Computed values

r²SCAN gives a Ga atom (bonded to 5 O at 1.87 to 2.01 Å) in a-InGaZnO₄ (cooling rate 270 K/ps) (defect-free, quenched sample 8) (remark: such values missed their lab check; a learned potential made the glass) a ⁷¹Ga quadrupole coupling constant (C_Q) of 13.6 MHz and an EFG asymmetry parameter η of 0.86.